Computed values

[rev-vdW-DF2] surface decomposition of SiH₃Cl* to SiH₂Cl* + H* on the Si termination of NiSi₂(111) (remark: not checked against measurements): ΔE of reaction with adsorbates at infinite separation = -0.75 eV
[HISS] nitrogen substituting for oxygen in amorphous InGaZnO₄, at an O site originally bonded to In at 2.06 Å, Zn at 2.16 Å, In at 2.21 Å, In at 2.24 Å (remark: a learned potential made the glass; not checked against measurements, and a related check on crystals missed; a single hole may be bound too weakly; one site in one model; includes a lasting rearrangement of the glass): correlation energy U = 0.84 eV
[RPBE//rev-vdW-DF2] the reaction NCCN* → 2 CN* on Ru(0001) (remark: not checked against measurements): ΔE of reaction with adsorbates at infinite separation = -0.93 eV
[r2SCAN on r2SCAN+rVV10 geometries] hydrogenated amorphous silicon, with 10% H (modelled as H12Si108), one H2 molecule, at one cell's bottleneck, in a ring of 15 Si atoms, centred 1.4 Å from the nearest atom of the undisturbed glass, closest contact H to H 1.62 Å (remark: not checked against measurements; a learned potential made the glass; for the intact gas, which may also react with the glass): percolation barrier for permeation through the glass, measured from the free gas = 0.95 eV, migration barrier from the lowest-energy site to the highest saddle point on the most favorable path through the glass = 0.86 eV
[optB88-vdW//rev-vdW-DF2] BH₃ on O-precovered Mo(110) (10.7 O/nm²), 1.12 nm² cell (remark: the same calculation in rev-vdW-DF2 missed its lab check on clean surfaces; the layer has a lower arrangement that the search missed): E_ads (negative if bound) = -1.86 eV, ΔE_ads relative to the clean surface (positive = weaker adsorption) = 0.95 eV
[rev-vdW-DF2//r2SCAN+rVV10] methylated a-SiO₂ (SiOCH model) with 2.8 Si-CH₃ and 1.4 OH per nm², reaction AcOH → OAc* + H* (by O-H scission, opening one of the surface's Si-O bonds; AcOH = acetic acid), 1.45 nm² cell (remark: not checked against measurements; one patch of a glass that a learned potential made; the slab may have a lower form): ΔE_rxn (separated reactants → adsorbed products) = 0.23 eV
[HSE06 on r2SCAN+rVV10 geometries] Pca2_1 HfO₂ (001) slab in vacuum (6 cation layers), polar axis c, at -1.5% biaxial strain, with 1 × (OH⁻ added on the positive face and H⁺ added on the negative face) per 25 Å² cell (remark: not checked against measurements; sensitive to the arrangement of H; the k-mesh can miss a band edge): electron affinity (EA) based on the bulk conduction band edge, on the face with positive polarisation charge = 1.47 eV, Eea relative to the bulk conduction-band edge (negatively polarised face) = 1.76 eV
[r2SCAN-D4//ωB97X-D3(BJ)] gas-phase dissociative electron attachment e⁻ + NMe3 → CH2NMe2 + H⁻, parent molecule: trimethylamine (remark: not checked against measurements): thermochemical threshold Eth(0 K) = 3.02 eV
[r2SCAN+rVV10] near-interface oxygen vacancy in a-HfO₂/a-Al₂O₃, 0.9 Å into the amorphous Al2O3 from interface 1, total charge 0, reaction: the O vacancy + H2 → 2 H on its cations (remark: one path at one site in one model; not checked against measurements): initial-state energy on the reaction path, measured from the bare neutral site and isolated H₂ = 0.58 eV, ETS relative to neutral site + H₂(g) = 0.74 eV
[ωB97M-V/C-PCM//B3LYP-D4] aqueous cleavage of the Y-O bond of Y(OH)2(H2O)-OSi(OH)3 (a cluster model of a silicate of Y) by water, 3 further explicit waters, in pure water, hydrolysis (remark: this method missed its lab check; includes the metal's uptake of water; the metal may hold too few waters; forms with a further bridge, which can be much lower, were left out): ΔG(separated reactants → reactant complex) at 25 °C = -84.5 kJ/mol, free energy barrier to Y–O bond breaking measured from the isolated reactants at 25 °C = -13.7 kJ/mol, relative Gibbs energy of the post-reaction complex (25 °C, separated reactants as zero) = -50.8 kJ/mol
[rev-vdW-DF2] SiI₂* dissociation to SiI* + I* over Si-terminated TiSi(210) (lattice constants b < c < a) (remark: this method missed its lab check): transition-state energy relative to the gas-phase reactant = -2.87 eV
[PBEsol on rescaled r2SCAN geometries] Rh (elemental rhodium) [Fm3̄m], freestanding 1.21 nm (110) film, 9 atomic layers, with 9.8 O atoms/nm² adsorbed in an ordered layer on the top face (remark: not checked against measurements): [E(slab + n O) − E(slab) − (n/2) E(O₂)]/n without ZPE = -1.84 eV
[B2GP-PLYP-D3(BJ)//ωB97X-D3(BJ)] the gas-phase dissociative electron attachment e⁻ + AlMe(SMe) → AlMe + SMe⁻ (remark: not checked against measurements): thermochemical threshold Eth(0 K) = 0.62 eV
[RPBE on rescaled r2SCAN geometries] Al (aluminium) [Fm3̄m], Si_Al–F_Al pair (with F off-center), 108-site supercell (remark: the same calculation in r2SCAN missed its lab check on indium's pairs in Cu and Ag; takes r2SCAN's k-mesh correction, which is too large for this functional; may include binding to the vacancy beside F): E_bind for the most energetically favourable geometry found (positive if bound) = 0.075 eV
[PBE0-D3(BJ) on r2SCAN+rVV10 geometries] borosilicate glass with four B to 15 Si (modelled as Si30B8O72), reaction B-O + H2O → B-OH + H-O of one molecule with one B-O bond, at one 1.37 Å bond picked for a low product, with the attacked B bonded to 3 O, and the leaving O to 2 B at an angle of 130° to the bond (remark: not checked against measurements; the glass is a bond-switching model): reactant complex energy with respect to the isolated molecule and the empty glass = -0.43 eV
[HSE06 ΔSCF on r2SCAN geometries] diamond-cubic Ge [Fd-3m], vacancy of Ge next to interstitial F, at the measured lattice, charge +1, atom: F with 1 Ge at 1.84 Å, part of the defect (remark: such values missed their lab check, which had only other elements; one k-point can split like atoms by about 0.3 eV; less sure, as charge may have moved towards the hole): F 1s binding energy minus that of interstitial fluorine in charge state -1 = 2.41 eV
[r2SCAN meta-GGA] sinoite (disilicon dinitride oxide), N vacancy defect, in its lowest form at each charge (remark: the same atoms are lower as another defect; the supercell may bias an open shell's anisotropy; not checked against measurements): slope of the defect formation energy versus biaxial strain in the (001) plane (tensile positive) for charge state 0 = -42 meV/%, formation energy change per unit tensile strain under [100] uniaxial stress, defect charge 0 = 6 meV/%
[binary-encounter-Bethe (BEB) theory on Hartree-Fock orbitals with an ωB97M-V threshold] gaseous GeCl3Br, name: bromotrichlorogermane (remark: not checked against measurements): electron-impact ionization rate constant (Maxwellian EEDF, Te = 2 eV) = 2.3e-16 m³/s, electron-impact ionization rate constant (Maxwellian EEDF, Te = 3 eV) = 2.4e-15 m³/s, electron-impact ionization rate constant (Maxwellian EEDF, Te = 5 eV) = 1.8e-14 m³/s, electron-impact ionization rate constant (Maxwellian EEDF, Te = 10 eV) = 1e-13 m³/s
[LAK on r2SCAN geometries] amorphous In-Ga-Zn-O (In:Ga:Zn = 1:3:6), In atom (neighbours O at 2.05, 2.09, 2.14, 2.18 and 2.20 Å; nearest metal Zn at 2.92 Å; 5.15 Å from the defect) at an O vacancy (charge +1; the missing O was bonded to 1 In, 2 Ga and 1 Zn; nearest metals Ga at 1.7 Å, Zn at 2.2 Å, In at 2.6 Å, Ga at 2.8 Å and Ga at 3.1 Å) (remark: a learned potential made the glass; this form is never the stable one in HSE06): s contribution to the local spin moment in the PAW sphere = 0.002 electrons, p-projected spin density integrated over the atomic PAW sphere = 0.001 electrons, d spin density integrated over the atom's PAW sphere = 0.001 electrons
[r2SCAN-D4//ωB97X-D3(BJ)] the gas-phase protolysis CuCl + HCOOH → Cu(HCOO) + HCl (remark: the same calculation in ωB97M-V missed its lab check on transition metals' reaction enthalpies): molar reaction enthalpy ΔrH at T = 298 K = 42.1 kJ/mol
[optB88-vdW//rev-vdW-DF2] Mo(NH₂)I₄* → Mo(NH)I₄* + H* on the Mo/N-terminated β-Mo₂N(001) surface (remark: this method puts whole depositions too far uphill; a pose with a barely broken bond is lower; close to its periodic image, so may depend on the cell's size): ΔE of reaction with adsorbates at infinite separation = 0.18 eV
[scalar-relativistic ωB97M-V] an isolated pair of neutral Os and Pt atoms, lowest electronic state found, head-on collision, by centre-of-mass energy (remark: not checked against measurements; lacks spin-orbit coupling, which matters here): internuclear separation at closest approach for E = 1 eV = 1.875 Å, internuclear separation at closest approach for E = 3 eV = 1.808 Å, internuclear separation at closest approach for E = 10 eV = 1.655 Å, internuclear separation at closest approach for E = 30 eV = 1.463 Å, internuclear separation at closest approach for E = 100 eV = 1.229 Å, internuclear separation at closest approach for E = 300 eV = 1.007 Å
[RPBE//r2SCAN+rVV10] fluorinated β-Ga₂O₃(010), θ(F) = 11.6 nm⁻², reaction Ga* + 3 F* + 3 CH4(g) → Ga vacancy + Ga(CH3)3(g) + 3 HF(g) at a top Ga atom (originally bonded to 3 F and 2 O), 1.37 nm² cell (remark: r2SCAN+rVV10 missed its lab check on which materials etch; the surface is metastable, as it has a lower form): overall reaction energy, normalised to the number of atoms removed = 5.08 eV
[rev-vdW-DF2] Ru(cyclo[CCHCHCHCH]) adsorbed on Ru/Si-terminated CsCl-type RuSi(110) (remark: this method missed its lab check): formation energy w.r.t. Ru(s) + CH₄(g) + H₂(g) = 6.25 eV
[transition-state theory on optB88-vdW//r2SCAN+rVV10] a-Al₂O₃ with a surface OH coverage of 7.2 per nm², reaction O-[C3H9Si]* + AlMe3 → O-AlMe2* + [C3H9Si]Me (AlMe3 = trimethylaluminium) at a full inhibitor layer of (dimethylamino)trimethylsilane (bound by SiMe3(NMe2) + H* → SiC3H9* + C2H7N; 2.7 per nm²), 1.11 nm² cell, gas at 10 Pa (remark: not checked against measurements; one patch of a glass that a learned potential made; the slab has a lower form; with estimated vibrations): log10 of the site-normalized net reaction rate in s⁻¹ at 150 °C, with competing channels neglected = -8.7, log10 of the site-normalized net reaction rate in s⁻¹ at 250 °C, with competing channels neglected = -7.5, log10 of the site-normalized net reaction rate in s⁻¹ at 350 °C, with competing channels neglected = -6.6
[r2SCAN meta-GGA] beta-trisilicon tetranitride, substitutional Se impurity at the N site, on the N site with 3 Si neighbours at a mean 1.73 Å, net spin 1 μB at charge +2 and 0 μB at charge +1, in a metastable form at charge +1 (remark: one charge would lose its carrier to a band; this method missed its lab check): (+/2+) level relative to the valence band maximum = -0.14 eV, (+/2+) level's depth below the conduction band minimum = 5.13 eV
[r2SCAN on r2SCAN+rVV10 geometries] uncovered, distorted (100) face of TaN in its cubic phase, C atom (bonded to 3 H and Si; one of 3 alike) of intact adsorbed SiMe3(NMe2), coverage 0.65 per nm² (remark: the thin slab distorts; the surface is metastable, as it has a lower form; at best metastable, as a reacted form is lower): ground-state QTAIM charge of C = -0.78 e, range of initial-state C 1s core-level shifts among like atoms (max − min) = 0.28 eV
[HSE06 hybrid DFT] an O vacancy near the interface of amorphous HfO2 on amorphous In3GaZn2O8, 0.1 Å into the amorphous HfO2 from interface 1, at a site bonded to 2 Hf + 1 Zn, Fermi level at the VBM of amorphous In3GaZn2O8, against O2 molecules (remark: one site in one model; not converged with the cell's size; a lower structure may be missing; not checked against measurements): defect formation energy in charge state +2 = -1.78 eV
[DD-PBE0 + transition-state theory with r2SCAN prefactors] H interstitial in amorphous In-Ga-O (In:Ga = 1:1), mean over sites (remark: a learned potential made the glass; not checked against measurements): log₁₀ Γ (Γ in s⁻¹), minimum-barrier O-to-O proton hop, charge +1, T = 100 °C = 4.2, log₁₀ Γ (Γ in s⁻¹), minimum-barrier O-to-O proton hop, charge +1, T = 250 °C = 6.6, log₁₀ Γ (Γ in s⁻¹), minimum-barrier O-to-O proton hop, charge +1, T = 400 °C = 7.9
[r2SCAN ΔSCF on r2SCAN+rVV10 geometries] clean Cu(110), surface Cu atom (bonded to 7 Cu; level with the surface's top heavy atom; one of 12 alike): EB(Cu 2p3/2) (EF = 0, calibrated to one experimental line) = 932.38 eV, copper 2p3/2 core-electron binding energy shift (ΔCEBE) from the same level in the substrate = -0.43 eV, Cu 2p3/2 core-level shift excluding final-state screening, relative to the same line of the substrate = -0.71 eV, relaxation contribution to the Cu 2p3/2 chemical shift with respect to the substrate peak = 0.28 eV
[CCSD(T)//ωB97X-D3(BJ)] gaseous SiMe2(iBu), name: isobutyldimethylsilicon (remark: not checked against measurements): vertical IP = 7.09 eV, adiabatic ionization energy = 6.01 eV, VEA = 0.38 eV, anion VDE = 1.53 eV
[BEEF-vdW on rev-vdW-DF2 geometries] Si(111):H (1 H per topmost Si), ordered monolayer of the alkene C14H12 (Si-H* + R-CH=CH2 → Si-CH2CH2R*, R = biphenyl-4-yl) (remark: not checked against measurements; a small difference, which magnifies errors): grafting energy per additional molecule between grafting densities of 3.13 and 3.91 nm⁻² (negative = favourable) = -2.2 eV, grafting energy per additional molecule between grafting densities of 3.91 and 5.21 nm⁻² (negative = favourable) = 1.5 eV